Computed values

When RuZr2Ti (I4/mmm) is calculated with GGA-PBEsol, the bulk modulus is 136 GPa.
We ran DFT-LDA on Ba3Se2Te (P-3m1) and found that its bulk modulus is 41 GPa.
We ran MACE-MPA-0 (machine-learned potential) on Co2Mn2YLaSb4 (C222) (remark: doubtful: it relaxed to a cell whose proportions differ from the given one's by over 8%) and found that its bulk modulus is 79 GPa.
When NaCu3Se2 (P-3m1) is calculated with PET-OMAD-S (machine-learned potential), the bulk modulus is 23 GPa.
We ran MACE-MPA-0 (machine-learned potential) on SrGeSb2O8 (C2/m) and found that its bulk modulus is 50 GPa.
When Sn3VSe8 (P2/m) is calculated with rVV10, the bulk modulus is 38 GPa.
We ran GGA-PBEsol on Zn3Cu2Pt (P4/mmm) and found that its bulk modulus is 153 GPa.
When Al3BP3Sb (Amm2) is calculated with GGA-PBEsol, the bulk modulus is 87 GPa.